Hf2VTe6 in P-1 by HISS → largest local magnetic moment (spin contribution) 2.115 μ_B
GdH2O2Cl in P21/m by MS0 → largest local magnetic moment (spin contribution) 6.832 μ_B
GdS2 in P21/c, (001) surface plane, 15.5 Å film by r²SCAN → largest local magnetic moment (spin contribution) 7.002 μ_B
NaLa2FeO6 in R-3 by optB86b-vdW+U → largest local magnetic moment (spin contribution) 2.851 μ_B
Ti2CrCN2 in I4mm by HSE (remark: not the ground state) → largest local magnetic moment (spin contribution) 2.481 μ_B
Cr5S8 in C2/m by r²SCAN (remark: not the ground state) → largest local magnetic moment (spin contribution) 2.863 μ_B
MgSiO3 ilmenite, Rh at the Mg position (Rh_Mg), 1 in 14 by AK13 (remark: doubtful: differences from other cells or methods may come from unequal k-meshes, smearings or other settings) → largest local magnetic moment (spin contribution) 0.842 μ_B
AgNi2GaF8 in Cmmm, (100) surface, 10.0 Å film by WC → largest local magnetic moment (spin contribution) 1.682 μ_B
V2TiO5 in Cmcm, (010) surface plane, 9.6 Å film by HSE → largest local magnetic moment (spin contribution) 1.623 μ_B
Mo2InGaO8 in C2 by r²SCAN → largest local magnetic moment (spin contribution) 0.863 μ_B
Ca3FeN3 in P63/m, neutral Fe vacancy, 28-atom cell by r²SCAN → largest local magnetic moment (spin contribution) 1.818 μ_B
CdI2-type CoBr2, sheet, 1 layer by LDA → largest local magnetic moment (spin contribution) 2.405 μ_B